First-principles data

DFT-r2SCAN predicts that Pd6Cu2Au (Fmmm) has a mean ε2 over 800–2500 nm (interband only, no Drude term) of 40.

DFT-r2SCAN predicts that Ti4CuInN2 (P-6m2) has a mean ε2 over 800–2500 nm (interband only, no Drude term) of 38.

DFT-r2SCAN gives CoMnW (#74) a mean ε2 over 800–2500 nm (interband only, no Drude term) of 52.

r2SCAN+rVV10 gives Pd2BaSb (#59) a mean ε2 over 800–2500 nm (interband only, no Drude term) of 10.

DFT-r2SCAN predicts that YNi2RuB (P4/mmm) has a mean ε2 over 800–2500 nm (interband only, no Drude term) of 33.

DFT-r2SCAN gives SrAl3Ge3 (R-3) a mean ε2 over 800–2500 nm (interband only, no Drude term) of 11.

DFT-r2SCAN gives CaAu12 (I4/mmm) a mean ε2 over 800–2500 nm (interband only, no Drude term) of 37.

DFT-r2SCAN predicts that GaYLaSi (#38) has a mean ε2 over 800–2500 nm (interband only, no Drude term) of 18.